DFT results

crystal  space group  case  theory  remark  result
LaFeSi2  Cmcm  (001) surface, 6.0 Å film  PBEsol+DMFT  -  largest long-lived d-shell local moment in the paramagnetic state 1.563 Bohr magnetons; highest instantaneous on-site magnetic moment of the d electrons 2.154 Bohr magnetons; quasiparticle mass enhancement 3.114
orthorhombic Rb2PdSe2  #71  (1 0 0) facet, t_film = 3.8 Å  HSE06  doubtful: it includes the strain energy of another functional's geometry  surface energy per unit area 0.58 J/m²
orthorhombic Cs2SeTe2  #36  -  r²SCAN  -  direction-averaged hole mass mh (harmonic mean) 2.030 m_e
orthorhombic Ga5NAs4  #44  (1 0 0) facet, t_film = 5.8 Å  BEEF-vdW  -  electron affinity (EA) 4.69 eV
tetragonal Mn5ZnGa4  #123  (1 1 0) facet, t_film = 7.6 Å  HSE06  -  calculated band-gap energy 0.00 eV
NbPd  -  slab cut parallel to the (100) plane, slab thickness of about 9 Å, indexed in the ordered cell, Nb atoms nearest the surface replaced with Hf  PBEsol  -  nearest-neighbor distance averaged over all atoms 2.688 Å; thickness between the outermost atoms 6.771 Å; distance from a substituted site to the nearest host atom in the film 2.700 Å
monoclinic Mg3CdZn2Te6  #8  Li atom occupying a Zn lattice site (LiZn) (site 1 of 2), with 16.7% lithium  r²SCAN  -  a 19.70 Å; length of lattice vector b 4.482 Å; lattice constant c 9.026 Å; average distance from the impurity site to the 4 nearest atoms 2.760 Å; change in average atomic volume 0.255 %
orthorhombic Ag2SiTe3  #36  -  r²SCAN+D3(BJ)+SOC  doubtful  direction-averaged hole mass mh (harmonic mean) 0.178 m_e